{"compound": "HfZrO4", "space_group": "I41md", "method": "r2SCAN", "remark": "signs depend on the cell's orientation", "frequency-doubling coefficient d33 [pm/V]": 0.06, "frequency-doubling coefficient d31 [pm/V]": 0.04}
{"compound": "ordered Ba0.5Sr1.5CaMoO6", "space_group": "R3m", "system": "conduction-band electrons", "method": "r2SCAN with spin–orbit coupling", "thermoelectric power at 600 K and a carrier density of 1e+18 cm⁻³ [uV/K]": -712, "thermoelectric power at 600 K and a carrier density of 1e+19 cm⁻³ [uV/K]": -514, "thermoelectric power at 600 K and a carrier density of 1e+20 cm⁻³ [uV/K]": -318, "thermoelectric power at 600 K and a carrier density of 1e+21 cm⁻³ [uV/K]": -134}
{"compound": "Hf3Ge", "space_group": "P4_2/n", "method": "r2SCAN", "Hf-projected mean phonon frequency [cm⁻¹]": 110, "Ge-projected mean phonon frequency [cm⁻¹]": 194}
{"compound": "cobalt orthosilicate", "space_group": "Pnma", "method": "r2SCAN+U", "root-mean-square displacement of oxygen atoms along a at 298 K [Å]": 0.081, "root mean square displacement (RMSD) of O along the crystallographic b axis at 298 K [Å]": 0.078, "rms vibrational amplitude of oxygen in the c direction at 298 K [Å]": 0.071}
{"compound": "Ag2SrGeS4", "space_group": "I222", "system": "conduction-band electrons", "method": "r2SCAN with spin–orbit coupling", "remark": "The undoped crystal's own electrons and holes change the coefficient by 10 μV/K or more up to 10¹⁸ per cm³ at 900 K, and the second set's often at heavier doping and lower temperature too. Those values hang on the gap, and on giving electrons and holes the same relaxation time. r2SCAN usually makes a gap too narrow. HSE06 gives these bands a gap of 1.41 eV", "thermoelectric power at 600 K and a carrier density of 1e+18 cm⁻³ [uV/K]": -446, "thermoelectric power at 600 K and a carrier density of 1e+19 cm⁻³ [uV/K]": -257, "thermoelectric power at 600 K and a carrier density of 1e+20 cm⁻³ [uV/K]": -123}
{"compound": "cesium hexafluorotitanate", "space_group": "Fm-3m", "system": "mobile holes (h⁺)", "method": "HSE06 with spin–orbit coupling", "remark": "The holes are so heavy that they may hop rather than move in bands, which the calculation assumes", "maximum power factor divided by relaxation time at 300 K [×10¹⁰ W/(m K² s)]": 2.8, "maximum power factor divided by relaxation time at 600 K [×10¹⁰ W/(m K² s)]": 2.9, "maximum power factor divided by relaxation time at 900 K [×10¹⁰ W/(m K² s)]": 3.3}
{"compound": "InMoO4", "space_group": "Cmmm", "system": "at 600 K", "method": "r2SCAN+U", "50% thermal conductivity accumulation frequency [cm⁻¹]": 110, "90% thermal conductivity accumulation frequency [cm⁻¹]": 278}
{"compound": "PbNi2Ho2", "space_group": "Cmmm", "method": "r2SCAN", "Drude plasma frequency in the a direction [eV]": 5.3, "plasma frequency along the b axis [eV]": 2.6, "Drude plasma energy ħω_p in the c direction [eV]": 5.6}
{"compound": "Zr3GaN", "space_group": "Cmcm", "method": "r2SCAN", "median phonon energy weighted by contribution to the resistivity at 77 K [meV]": 18}
{"compound": "SbS", "space_group": "P-3m1", "method": "r2SCAN+rVV10", "D(EF) with spin-orbit interaction [per eV per atom]": 0.05}
{"compound": "tetragonal magnesium orthotitanate", "method": "r2SCAN", "rms vibrational amplitude of magnesium in the c direction at 298 K [Å]": 0.072, "rms displacement of Mg perpendicular to c at 298 K [Å]": 0.071, "rms vibrational amplitude of titanium in the c direction at 298 K [Å]": 0.066, "rms displacement of Ti perpendicular to c at 298 K [Å]": 0.065, "rms vibrational amplitude of oxygen in the c direction at 298 K [Å]": 0.070, "rms displacement of O perpendicular to c at 298 K [Å]": 0.070}
{"compound": "K3NpO6", "space_group": "P2_1/c", "system": "temp. 300 K", "method": "r2SCAN", "phononic part of the thermal conductivity for heat flow along the crystallographic a axis [W m⁻¹ K⁻¹]": 1.3, "κL,b [W m⁻¹ K⁻¹]": 1.5, "κph ∥ c [W m⁻¹ K⁻¹]": 1.2}